Calculated properties

- tetragonal Ni-Pd-Au-Sn compound NiPdAu<sub>2</sub>Sn<sub>8</sub> (I4/mmm, tetragonal): HSE06 E<sub>f</sub> -0.2 eV/atom
- orthorhombic Re-Ga compound Re<sub>5</sub>Ga (Cmmm, orthorhombic): WC electronic density of states near the Fermi level (within about 0.2 eV) 0.954 states/eV per atom
- orthorhombic Lu-Hf-Zr compound LuHfZr<sub>2</sub> (Cmmm, orthorhombic): PET-MAD-S 1.6 (machine-learned potential) bulk modulus B<sub>0</sub> 70 GPa
- trigonal H<sub>2</sub>AsPZrO<sub>6</sub> (P3m1, trigonal): r2SCAN+D3(BJ) E<sub>f</sub> -2.0 eV/atom
- tetragonal ordered Mg<sub>0.5</sub>Zn<sub>0.5</sub>Ag (P4/mmm, tetragonal): TM electronic density of states near the Fermi level (within about 0.2 eV) 0.262 states/eV per atom
- orthorhombic ordered SnMgS<sub>1.5</sub>Se<sub>0.5</sub> (Pmm2, orthorhombic): HSE06 (remark: without LO-TO splitting) highest phonon wavenumber at q = 0 (without LO–TO splitting) 338 1/cm
- hexagonal Co-Pd compound CoPd<sub>5</sub> (P-62m, hexagonal): MS-B86bl net magnetic moment μ 0.7 μB/atom
- trigonal Ta-W compound Ta<sub>5</sub>W (P-3m1, trigonal): EAM (force field) (remark: without LO-TO splitting) highest phonon wavenumber at q = 0 (without LO–TO splitting) 164 1/cm
- monoclinic Y-Pt-Cd compound Y<sub>2</sub>Pt<sub>2</sub>Cd (C2/m, monoclinic): PBEsol mean atomic volume 21 Å³ per atom
- tetragonal Mo-Pt-Al compound Mo<sub>5</sub>PtAl<sub>2</sub> (P-4m2, tetragonal): r2SCAN+SOC mean atomic volume 15 Å³ per atom
- tetragonal Co-Ni-Pt-Ga compound Co<sub>4</sub>NiPtGa<sub>6</sub> (I4/mmm, tetragonal): WC electronic density of states near the Fermi level (within about 0.4 eV) 0.448 states/eV per atom
- rhombohedral Tl<sub>6</sub>WO<sub>12</sub> (thallium tungsten oxide) (R-3, rhombohedral): HSE06 theoretical E<sub>g</sub>^dir 1.380 eV
- rhombohedral Ba-Pt compound BaPt<sub>3</sub> (R-3m, rhombohedral): HSEsol (remark: doubtful) mean Fermi velocity ⟨v<sub>F</sub>⟩ 7.989 10⁵ m/s
- orthorhombic CaB<sub>2</sub>C<sub>2</sub> (Pnnm, orthorhombic): LDA electronic density of states near the Fermi level (within about 0.2 eV) 0.097 states/eV per atom, Voigt–Reuss–Hill shear modulus 111.6 GPa, Young's modulus E in the Hill approximation 262.3 GPa, Poisson's ratio (Hill) 0.175, v<sub>L</sub> (polycrystal) 10.24 km s⁻¹, transverse elastic wave velocity in the polycrystal 6.430 km s⁻¹
- LaNbO4 (I41/a), -3% uniaxial strain along [001]: PET-OMat-S (machine-learned potential) strain energy 5.240 meV atom⁻¹, uniaxial normal stress (compression negative) -3.935 GPa
- Mg2YLu2In (P3m1): r2SCAN+D3(BJ)-ATM mean atomic volume 25 Å³ per atom
- cubic ordered VCoSi<sub>0.75</sub>Ge<sub>0.25</sub> (P-43m, cubic): r²SCAN conduction-band effective mass 0.41 m₀
- tetragonal Au-Pd compound Au<sub>3</sub>Pd<sub>2</sub> (I4/mmm, tetragonal): r²SCAN mean atomic volume 16 Å³ per atom
- Rb2LiN (P-4m2): r²SCAN theoretical band gap 0.0 eV
- hexagonal Hf<sub>4</sub>ZnSnN<sub>2</sub> (hafnium zinc tin nitride) (P-6m2, hexagonal): PBEsol stiffness matrix element C33 251.9 GPa, stiffness matrix element C44 103.8 GPa, Poisson's ratio (Hill) 0.254, v<sub>L</sub> (polycrystal) 4.814 km s⁻¹, transverse elastic wave velocity in the polycrystal 2.765 km s⁻¹, elastic Debye temperature θ<sub>D</sub> 364.6 K
- ScInTe2 (C2/m): PBEsol electronic density of states near the Fermi level (within about 0.4 eV) 0.301 states/eV per atom
- orthorhombic SrInAgSe<sub>3</sub> (strontium indium silver selenide) (Cmcm, orthorhombic), using the SrYAgSe<sub>3</sub> cell parameters: HSE12+SOC theoretical band gap 0.9 eV
- tetragonal Cs<sub>2</sub>MoOF<sub>5</sub> (I4mm, tetragonal), (001) in-plane biaxial strain of -3.6%: mBJ largest local spin magnetic moment μ<sub>spin</sub> 0.933 μB
- tetragonal Na<sub>3</sub>H<sub>2</sub>At (I4/mmm, tetragonal): MS-PBEl conduction-band effective mass 0.47 m₀